Cs3InBiAs [Ima2], (010) surface by r2SCAN+rVV10 -> IP 2.24 eV
CoFe₂S₃ [Pmmn, No. 59], (001) surface plane by r2SCAN meta-GGA -> IP 5.40 eV
barium metavanadate [C2/m, No. 12], (001) surface plane by r2SCAN+rVV10 -> IP 6.63 eV
Ba₄Bi₂Te [I4̄2d, No. 122], (100) surface plane by r2SCAN+rVV10 -> IP 3.57 eV